Experimentally, HgTe (F-43m) has a formation enthalpy of -33.9 kJ/mol, or -0.176 eV/atom (298 K). At the GGA-PBE level, cinnabar HgTe [P3121] shows an enthalpy of formation of -0.11 eV atom⁻¹. At the LDA level, ordered Sn0.875Ge0.125O [Cm] (remark: doubtful: it relaxed to a cell whose proportions differ from the given one's by over 8%) shows an enthalpy of formation of -1.38 eV atom⁻¹.